First-principles data

With PBE0-D3(BJ)/SMD//B3LYP-D4 with no outer waters, we obtain for the aqueous conversion of [Cu(C6H6NO6)(H2O)2]⁻ (octahedral, doublet, ligand bound by 1 amine N and 3 carboxyl O) to [Cu(C6H6NO6)(H2O)2]⁻ (square pyramidal, doublet, ligand bound by 1 amine N and 2 carboxyl O) (ligand, in any protonation state: nitrilotriacetate) (remark: not checked against measurements) a standard Gibbs energy change at 25 °C of 12.5 kJ/mol. Calculations on the reaction RhCl(CO)2* → RhCl(CO)* + CO* on Si-terminated MnP-type RhSi(011) (axes b < a < c) precovered with 7.6 Cl per nm² (supercell area of 1.58 nm²) with harmonic transition-state theory on r²SCAN+rVV10//rev-vdW-DF2 (remark: the same calculation in rev-vdW-DF2 missed its lab check on clean surfaces' barriers; the layer rearranges into a higher form than its reference, and a lower one may exist; any barrier to entering the layer is left out; may be too fast, as any rise to the separated fragments isn't counted) yield a log10 of the reaction probability per collision from the gas (300 °C, if the layer doesn't block it) of 0.0. Calculations on the reaction Hf-N-H* + TiCl4 → Hf-N-TiCl3* + HCl (next cycle's ligand exchange; following N-H* + HfCl4 → N-HfCl3* + HCl and then N-HfCl3* + NH3 → N-HfCl2(NH2)* + HCl and then N-HfCl2(NH2)* + NH3 → N-HfCl(NH2)2* + HCl and then N-HfCl(NH2)2* + NH3 → N-Hf(NH2)3* + HCl; the grafted Hf is bonded to one N and two NH2 of the surface) on β-Si3N4(0001) terminated with 6.0 NH2 and 6.0 NH groups per nm² (1.50 nm² supercell) with HSE06-D3(BJ)//r²SCAN+rVV10 (remark: r2SCAN+rVV10 missed its lab check on barriers; a higher saddle may lie on the way; a lower path may exist; the saddle covers only a later part of the step; the saddle may be that of another motion) yield an activation barrier (from the start of the path) of 1.00 eV, a transition-state energy (relative to the separated reactants) of -1.47 eV and an overall barrier (largest rise from any state to a later one, desorption included) of 1.34 eV. With r²SCAN molecular dynamics, we obtain for the recoil ejection of SiH2 from the surface of clean Si(100)-p(2×2) buckled-dimer surface after addition of 5.1 HBr per nm² (single trajectory, recoil energy 6.18 eV, whole SiH2 group kicked along the outward surface normal, 2 Si–Si bonds to the surface, group's Si atom 2.05 Å below the topmost atom, 1.18 nm² cell, 0 K) a kinetic energy of the SiH2 along the normal (at 139.02 fs) of 0.33 eV. Calculations on sulfur on the oxygen site (S_O) in HfZrO4 (hafnium zirconate) in Pc (O position, neighbour shell 2 Hf + 2 Zr averaging 2.19 Å, spin moment 0 μB at q = +6, 1 μB at q = +5) with HISS (remark: it has rearranged away from the named sites; one charge is never the lowest (negative U); an unsure charge correction; a lower structure may be missing; the host also self-traps holes; such values missed their lab check) yield an emission width at 0 K (hole capture at charge +5) of 0.63 eV. With HSE06 on r²SCAN geometries, we obtain for an O atom (bonded to 1 In and 2 Zn; 2.68 Å from the defect) at interstitial H (charge -1; as H on metal; nearest metals Zn at 1.8 Å, In at 2.0 Å, Zn at 2.6 Å, Ga at 2.8 Å and Ga at 2.9 Å) in amorphous 1:3:2 indium-gallium-zinc oxide (remark: such values missed their lab check; a learned potential made the glass; usually not the lowest form at this charge) a quadrupole coupling C_Q of ¹⁷O of -4.24 MHz. Calculations on gold on the carbon site (Au_C) in MoC (molybdenum monocarbide) in P-6m2 (chemical potentials bounded by the elemental phases or spontaneous vacancy formation, competing compounds not considered) with optB86b-vdW on r²SCAN geometries (remark: not checked against measurements) yield a solution energy (Mo-rich, Au from bulk Au) of 7.95 eV and a solution energy (C-rich, Au from bulk Au) of 8.40 eV. With RPBE on rescaled r²SCAN geometries, we obtain for oxygen at an interstitial site (O_i) in ZrN (zirconium(III) nitride) in Fm-3m (ground-state configuration, O adjacent to 4 Zr and 4 N, for H2O reacting to give dissolved O and free H2) (remark: not checked against measurements) a solution energy (without zero-point energy) of 2.22 eV and a solution energy (with zero-point energy from r2SCAN) of 2.05 eV. With ωB97M-V//ωB97X-D3(BJ), we obtain for the product complex of the gas-phase abstraction VCl4 + CH3 → VCl3 + CH3Cl (triplet) (remark: not checked against measurements) an enthalpy at 298 K relative to the separated reactants of -177.7 kJ/mol. Calculations on a fluorine divacancy (V_F–V_F) in fluorite calcium difluoride (global-minimum configuration found for each charge state) with DFT-r2SCAN (remark: not checked against measurements) yield a lowest principal value of the elastic dipole (positive if it expands the crystal) (charge 0) of 0.3 eV, a middle principal value of the elastic dipole (positive if it expands the crystal) (charge 0) of 1.3 eV and a highest principal value of the elastic dipole (positive if it expands the crystal) (charge 0) of 2.7 eV. With DFT-r2SCAN, we obtain for interstitial H near the interface of Si3N4 on Si(111) (0.3 Å into the Si from interface 1, bonded to 1 N at charge +1, bonded to 1 Si at charge -1) (remark: one site in one model; its depth differs with its charge; the same calculation in HSE06 missed its lab check) an effective correlation energy U (charge 0) of -0.17 eV. Calculations on a Ga atom (neighbours O at 1.82, 1.85, 1.85 and 1.87 Å; nearest metal Ga at 3.06 Å) in amorphous 1:1:2 indium-gallium-zinc oxide (no defects, quench #7) with LAK ΔSCF on r²SCAN geometries (remark: not checked against measurements; a learned potential made the glass) yield a core-level Ga 2p binding-energy shift (relative to its element's mean in the defect-free film) of -0.01 eV. With LAK on r²SCAN geometries, we obtain for an In atom (bonded to 6 O; 2.64 Å from the defect) at interstitial H (charge -1; as a hydroxyl; nearest metals In at 2.4 Å, Ga at 2.4 Å, In at 2.6 Å, In at 2.6 Å and In at 3.1 Å) in amorphous indium gallium oxide with an atomic In:Ga ratio of 2:1 (remark: such values missed their lab check, which had only other elements; a learned potential made the glass; metals trap two of the electrons, and in HSE06 such forms are almost never as stable as charge +1; includes a lasting rearrangement of the glass) a quadrupole coupling C_Q of ¹¹⁵In of 264 MHz. Calculations on mercury on the tin site (Hg_Sn) in rutile tin(IV) oxide (charge +1, spin 1/2, about C2h symmetry, nucleus: O with 2 Sn at 2.03 to 2.04 Å and 1 Hg at 2.21 Å, with the most spin, mean of 2 alike) with DFT-HSE06 yield a principal ¹⁷O hyperfine value (smallest in size) of -8.01 MHz, a principal ¹⁷O hyperfine value (middle in size) of -9.41 MHz, a principal ¹⁷O hyperfine value (largest in size) of -158 MHz and a core-polarization part of the isotropic ¹⁷O hyperfine coupling of 42.5 MHz. With DFT-r2SCAN, we obtain for hafnium on the yttrium site paired with silicon on the yttrium site (Hf_Y–Si_Y) in cubic yttrium sesquioxide in Ia-3 (charge 0, C1 symmetry, local vibrational mode: the 2nd highest of 3, mainly a stretch of O-Si) (remark: its lab check passed, but had no case like this) an isotope shift of the harmonic wavenumber (³⁰Si in place of ²⁸Si at the defect's Si) of -8.9 cm-1 and an isotope shift of the harmonic wavenumber (¹⁸O in place of ¹⁶O at an O 1.70 Å from the defect's Si) of -21.7 cm-1. With DFT-r2SCAN, we obtain for non-polar orthorhombic (Pbcn) HfO2 with S on 6.25% of the anion sites (relaxed lattice, Hf32O60S4 simulation cell) (remark: not checked against measurements) a shortest edge of the pseudocubic cell of 5.004 Å, a middle edge of the pseudocubic cell of 5.265 Å and a longest edge of the pseudocubic cell of 5.739 Å. Calculations on wurtzite ZnO with 8.33% Na and 8.33% Sc on the cation sublattice (zero stress, one Zn40Na4Sc4O48 special quasirandom structure (SQS)) with DFT-PBEsol (remark: not checked against measurements) yield a lattice constant a of 3.286 Å and a lattice constant c of 5.205 Å. With DFT-HSE06, we obtain for a Si dangling bond (backed by three Si, a centre of the Pb family) with added H near the interface of SiO2 on Si(001) (Si side of interface 1, d = 1.0 Å) (remark: one site in one model; shallow levels aren't counted; a lower structure may be missing) a stable charge across the gap of Si of 0.00 e. Calculations on silicon on the aluminum site paired with the oxygen vacancy (Si_Al–V_O) in rhombohedral perovskite lanthanum aluminium oxide (global-minimum configuration found for each charge state) with DFT-HSE06 (remark: rough, as the host's stress is far from linear; the pair may not be bound; not checked against measurements) yield a change in formation energy at a hydrostatic volume change of -1.5% (charge +3, Fermi level at the valence band top) of -24 meV, a change in formation energy at a hydrostatic volume change of +1.5% (charge +3, Fermi level at the valence band top) of 13 meV, a change in formation energy at +2% biaxial strain in the (001) plane (charge +3, Fermi level at the valence band top) of 296 meV, a change in formation energy at -1% strain under uniaxial stress along [100] in the most favourable orientation (charge +3, Fermi level at the valence band top) of 212 meV and a change in formation energy at +1% strain under uniaxial stress along [100] in the most favourable orientation (charge +3, Fermi level at the valence band top) of 104 meV. Calculations on one Sr atom on a free-standing 1H-WS2 sheet missing one complete WS_6 trigonal prism (as adsorbed, periodic sheet model with 74 atoms) with HSE06+rVV10 on r²SCAN+rVV10 geometries yield a highest filled level relative to the vacuum (on the atom's side) of -5.47 eV and a lowest empty level relative to the vacuum (on the atom's side) of -4.75 eV. Calculations on the intermediate in the aqueous cleavage of the Ge-Ge bond of GeH2-Ge on an edge of a ten-atom cage cut from germanium and capped with H, as on a (100) face (a cluster model of germanium) by HF2⁻ (3 further explicit waters, etchant at 1 mol/L, direct path with no adduct; at this point: with the bond broken and a new group on the center) with ωB97M-V/SMD//B3LYP-D4 yield a Ge-Ge Wiberg bond order (bond to the leaving group) of 0.08, an intrinsic atomic orbital charge on the central Ge of 0.67 e, an intrinsic atomic orbital charge on the leaving Ge of -0.31 e and a Ge-F Wiberg bond order (new bond) of 0.48. Calculations on an isolated Ga adatom on W(110) with transition-state theory on RPBE with r²SCAN+rVV10's prefactor (remark: the same calculation in r2SCAN+rVV10 missed its lab check on barriers) yield a rate per path of hopping in the easiest direction (25 °C) of 510000 s⁻¹, a rate per path of hopping in the easiest direction (100 °C) of 1.2e+07 s⁻¹, a rate per path of hopping in the easiest direction (250 °C) of 4.2e+08 s⁻¹ and a rate per path of hopping in the easiest direction (400 °C) of 3.1e+09 s⁻¹. Calculations on boron on the silicon site paired with germanium on the silicon site (B_Si–Ge_Si) in α-quartz silicon(IV) oxide in P3221 (μ_tot(q = -2) = 1 μB, μ_tot(q = -3) = 0 μB, q = -2 in a metastable atomic configuration) with DFT-r2SCAN (remark: it has rearranged away from the named sites; one charge is never the lowest (negative U); the pair isn't bound at some charges; an unsure charge correction; such energies were too low in their lab check) yield a vertical emission energy if radiative (electron capture at charge -2) of 0.85 eV, a vertical photoionization energy (electron release from charge -3) of 3.51 eV, a vertical emission energy if radiative (hole capture at charge -3) of 3.10 eV and a vertical photoionization energy (hole release from charge -2) of 5.76 eV. Calculations on a C atom (bonded to 2 H and 2 C) of intact adsorbed EtCOOH on hydroxylated monoclinic ZrO2(-111), with 4.5 bridging OH per nm² (coverage 0.75 per nm²) with r²SCAN+rVV10 (remark: at best metastable, as a reacted form is lower; a bond of the surface opens) yield a shortest bond length C-H of 1.09 Å, a longest bond length C-H of 1.10 Å, a shortest bond length C-C of 1.50 Å, a longest bond length C-C of 1.52 Å and a height above the adsorbate-free surface's top heavy atom of 2.6 Å. Calculations on interstitial B in Al4Sb3As in P-43m (an ordered alloy) with DD-RSH-CAM (remark: a lower state may be missing; this method missed its lab check) yield a highest stable charge of 1 e and a lowest stable charge of -1 e. Calculations on the reaction Rh(cod)(Cp)* → Rh(cod)* + (Cp)* on Rh(211) precovered with 7.9 O per nm² (1.78 nm² cell, cod: 1,5-cyclooctadiene) with harmonic transition-state theory on rev-vdW-DF2 (remark: this method missed its lab check on clean surfaces' barriers; the layer rearranges into a higher form than its reference, and a lower one may exist; may be too fast, as any rise to the separated fragments isn't counted) yield a log10 of the reaction probability per collision from the gas (300 °C, if the layer doesn't block it) of 0.0. Calculations on a near-interface Ge dangling bond backed by three O, GeO2 on Ge(001) (3.7 Å into the amorphous GeO2 from interface 2, total charge 0, reaction: Ge-H + NH3 → Ge-NH2 + H2) with HISS (remark: one path at one site in one model; the bonds that change differ from those named; not checked against measurements) yield a forward barrier of 1.33 eV. Calculations on an O atom (bonded to 2 In, 1 Ga and 1 Zn; 2.73 Å from the defect) at an O vacancy (charge +2; the missing O was bonded to 3 In; nearest metals In at 2.4 Å, In at 2.5 Å, In at 3.0 Å, Zn at 3.1 Å and In at 3.2 Å) in amorphous 3:1:1 indium-gallium-zinc oxide with LAK on r²SCAN geometries (remark: such values missed their lab check; a learned potential made the glass) yield a quadrupole coupling C_Q of ¹⁷O of 2.48 MHz. Calculations on fluorine on the oxygen site paired with silicon on the germanium site (F_O–Si_Ge) in hexagonal germanium(IV) oxide (charge +1, C1 symmetry, local vibrational mode: the 9th highest of 9, in a phonon gap) with DFT-r2SCAN (remark: may lie within the host's longitudinal optical band) yield a share of the mode's kinetic energy (on an O 1.62 Å from the defect's Si, the highest in share of 3 such) of 0.21, a share of the mode's kinetic energy (on the defect's F) of 0.12, a share of the mode's kinetic energy (on the defect's Si) of 0.09, a share of the mode's kinetic energy (on a nearby Ge, the highest in share of 3 such) of 0.07, a share of the mode's kinetic energy (on an O 1.62 Å from the defect's Si, the 2nd highest in share of 3 such) of 0.05 and a share of the mode's kinetic energy (on a nearby Ge, the 2nd highest in share of 3 such) of 0.04. Calculations on a Ru atom (bonded to 4 O) of intact adsorbed RuO4 on chlorinated rutile TiO2(110), with 2.6 terminal Cl and 2.6 bridging Cl per nm² (surface coverage 0.87 nm⁻²) with r²SCAN+rVV10 yield a shortest bond length Ru-O of 1.67 Å, a longest bond length Ru-O of 1.71 Å and a height above the adsorbate-free surface's top heavy atom of 0.6 Å. With r²SCAN on HSE06 geometries, we obtain for C on B's site next to interstitial H in BN in F-43m (charge +1, spin 1/2, about C3v symmetry, nucleus: B with 4 N at 1.53 to 1.57 Å, 2.3 Å from the atom with the most spin, mean of 3 alike) (remark: in a test radical the isotropic part was over 25% off the all-electron value) an isotropic ¹¹B hyperfine coupling a of 20.4 MHz and an axial ¹¹B hyperfine coupling b (A∥ = a + 2b) of 2.28 MHz. With optB88-vdW//rev-vdW-DF2, we obtain for MoF5 adsorbed on the Mo(110) surface precovered with 10.7 × 10^14 O atoms/cm² (supercell area of 1.12 nm²) (remark: the same calculation in rev-vdW-DF2 missed its lab check on clean surfaces; the layer rearranges into a higher form than its reference, and a lower one may exist; an adsorbed state may be short-lived; it may split as it lands; the layer has a lower arrangement that the search missed) an adsorption energy (negative if bound) of -1.95 eV and a change in adsorption energy from the clean surface (positive if weaker) of 2.14 eV.